monoclinic lithium metatitanate, (001) face, terminated by a half-occupied layer of Li, with 3 O beneath, from the bulk band edges | r2SCAN | ionisation energy: 4.28 eV
MnO(SO4) in C2/c, (11-1) face, O-terminated, with Mn beneath, from the bulk band edges | HSE06 | ionisation energy: 7.97 eV
RbPbIO6 in P6_322, (0001) face, terminated by a half-occupied layer of Rb, with 3 O beneath, from the bulk band edges | HSE06 | ionisation energy: 6.15 eV
strontianite (strontium carbonate), (101) face, terminated by 2 O, with SrC beneath, from the bulk band edges | HSE06 | ionisation energy: 6.73 eV
CdZnSeS in P3m1, (10-12) face, terminated by a half-occupied layer of Cd, with S beneath, from the bulk band edges | HSE06 | ionisation energy: 6.75 eV
yttrium metaphosphate in P2_1/m, (10-1) face, terminated by 2 O, with 2 O beneath, from the bulk band edges | r2SCAN | ionisation energy: 8.75 eV
II-Ni4Nb2O9, (100) face, Ni2O2-terminated, with O beneath, from the bulk band edges | HSE06 | ionisation energy: 6.63 eV
CsMgH3 in R-3m, (10-14) face, terminated by a half-occupied layer of Mg2H2, with 2 H beneath, from the bulk band edges | r2SCAN | ionisation energy: 5.01 eV
Cu2AlBSe4 in I-4, (101) surface, ending in Cu over Se, from the bulk band edges | HSE06 | ionisation energy: 5.63 eV
Mg2SnSe4 in Pnma, (100) surface, ending in Mg over 2 Se, from the bulk band edges | r2SCAN+rVV10 | ionisation energy: 6.75 eV
wolframite-type manganese molybdate, (110) face, terminated by 2 O, with MnMo beneath, from the bulk band edges | HSE06 | ionisation energy: 7.52 eV
Ag2GaBSe4 in I-4, (101) face, Ag-terminated, with Se and Ag beneath, from the bulk band edges | r2SCAN | ionisation energy: 5.22 eV
stannite Cu2CdSiTe4 in I-42m, (101) face, terminated by a half-occupied layer of Cd, with Te beneath, from the bulk band edges | HSE06 | ionisation energy: 5.17 eV
HfGe2O6 in C2/c, (100) surface, ending in O over Hf, from the bulk band edges | r2SCAN | ionisation energy: 8.24 eV
K3(CO3)F in R-3c, (10-14) face, K-terminated, with O beneath, from the bulk band edges | HSE06 | ionisation energy: 4.38 eV
Cu2CdGeSe3S in Cm, (010) surface, ending in CdGeSeS over CuSe, from the bulk band edges | HSE06 | ionisation energy: 5.55 eV